Calculated properties

alpha-quartz GeO2 (P3121), vacancy of Ge next to interstitial H, charge -1, C1 symmetry, atom: the defect's H, with 1 O as neighbours; DFT-r2SCAN; H···O distance to the nearest acceptor that the O–H bond points toward 1.61 angstrom; oxygen–oxygen distance from the donor to the closest acceptor that its O–H bond points towards 2.57 angstrom; ∠O–H···O (nearest acceptor faced by O–H) 157 deg